First-principles data

Compound & Space group & System & Functional & Remark & Result \\
\hline
Ag2BiGaTe4 & I-4, No. 82 & - & LDA & without LO-TO splitting & highest zone-center phonon frequency 201 cm-1 \\
ZrO2 & Pca21 & +2.4% shear strain between [001] and [010] & r²SCAN & - & mean distance to the nearest neighbour 2.068 Å; shortest distance from Zr to its first shell of neighbours 2.031 Å; longest distance from Zr to its first shell of neighbours 2.287 Å \\
TaW4Mo & P-3m1, No. 164 & - & HSE06 & - & lowest optical phonon at the zone centre (negative if imaginary) 158.8 cm⁻¹ \\
Rb2CuAuC4 & Pmmm, No. 47 & - & HSE06 & - & mean distance from Au to its 2 nearest neighbours 1.971 Å \\